DFT-r2SCAN predicts that Cu substituting for Mo at the coincidence interface of tetragonal MoSi2(110) with bcc Ta(110) (most stable site, one solute atom per 1.06 nm², matched at 3:7 surface cells, rotated by 24.7°, Ta strained by 1.4% and -3.1%) (remark: an idealized interface, with no sites tried inside the Ta) has a minimum Cu-Si distance from the solute of 2.45 Å, a minimum Cu-Ta distance from the solute of 2.81 Å, a minimum Cu-Mo distance from the solute of 2.99 Å, a q_Bader of the Cu solute of -0.24 e and a site volume of the Cu solute from Voronoi tessellation of 14.1 Å³.